First-principles data

The reaction C7H18NSi* → CH2* + C6H16NSi* at a full inhibitor layer of (diethylamino)trimethylsilane (bound by SiMe3(NEt2) → SiC7H18N* + ½ H2; 1.9 per nm²) on clean Ru(0001) (A = 1.57 nm² per cell) was studied in transition-state theory on rev-vdW-DF2//r2SCAN+rVV10 (remark: r2SCAN+rVV10 missed its lab check on layers' densities and losses; the products may lie far above their lowest places; with estimated vibrations), where its log10 of the reverse rate constant in s⁻¹ (250 °C) equals 9.3.